Computed values

[r²SCAN] Te2S5 (P212121): mean atomic volume = 27.1 A^3/atom
[r2SCAN+rVV10] InPd3As3 (Pm): mean atomic volume = 18.1 A^3/atom
[r2SCAN+rVV10] CsBi11Fe12MoO38 (Imm2): mean atomic volume = 15.3 A^3/atom
[r²SCAN] Nb4Fe2Ge (Cmmm): mean atomic volume = 15.5 A^3/atom